At the vdW-DF-cx level, the (11-20) surface of Zr3N [R-3c] (14.0 Å film) shows an electron work function of 2.50 eV.

At the PBEsol+DMFT level, O3-LiMoO2 shows a calculated electronic band gap of 0.00 eV.